Simulation summary

compound	space group	case	theory	remark	result
Sn3ZnIr4Sr2	P-4m2	neutral missing strontium atom (v_Sr), periodic cell with 30 atoms	r2SCAN+SOC	-	DOS near EF (about ±0.4 eV) 0.413 states/eV per atom
YZr5N6	C2/m	neutral Zr vacancy (site 2 of 3), 36-atom cell	r2SCAN+rVV10	-	DOS near EF (about ±0.4 eV) 0.247 states/eV per atom
WTaS4	Pmmn	neutral tantalum antisite on the tungsten site (Ta_W), periodic cell with 24 atoms	MS1	-	DOS near EF (about ±0.4 eV) 0.460 states/eV per atom
Al8CuPtIr2	P422	copper-site iron (Fe_Cu), 1 of 4 replaced	PBEsol	-	DOS near EF (about ±0.4 eV) 0.454 states/eV per atom
Mo4Nb3Ti	Pmmm	niobium-site hafnium (Hf_Nb) (site 1 of 2), Hf doping level: 8.33%	r2SCAN+SOC	-	DOS near EF (about ±0.4 eV) 0.985 states/eV per atom
Rh4YSi2	P4_2/mnm	neutral missing silicon atom (v_Si), periodic cell with 28 atoms	PBEsol	-	DOS near EF (about ±0.4 eV) 0.740 states/eV per atom
PtPd9Sn2	P4/mmm	-	r2SCAN	-	DOS near EF (about ±0.4 eV) 0.845 states/eV per atom
Sr4MoAlO8	Cmmm	neutral O vacancy (next to 1 Mo), 28-atom cell	r2SCAN	-	DOS near EF (about ±0.4 eV) 0.167 states/eV per atom; spin polarization near the Fermi level 96.63 %; total spin magnetic moment of the cell 4 μB
Ta5VC3	P3m1	-	HSE12	-	DOS near EF (about ±0.4 eV) 0.223 states/eV per atom
Al6TaTi5	Cmmm	-	v2-sregTM	-	DOS near EF (about ±0.4 eV) 0.766 states/eV per atom
Si6C5Ge	P-4m2	-	LDA	-	DOS near EF (about ±0.4 eV) 0.127 states/eV per atom
Nb7HfC6Si2	P3m1	niobium-site tungsten (W_Nb) (site 5 of 7), W doping level: 3.57%	MGGAC	doubtful: a reported test of magnetic order or of stability may not show what is said of it	DOS near EF (about ±0.4 eV) 0.367 states/eV per atom